DFT results

Ca<sub>2</sub>Sb<sub>2</sub>O<sub>7</sub> (calcium pyroantimonate) (space group Fd-3m), element: O | r2SCAN, with a core hole | mean E<sub>B</sub>(O 1s) with the core hole included: 529.84 eV | site-to-site spread in O 1s binding energy (max − min): 3.44 eV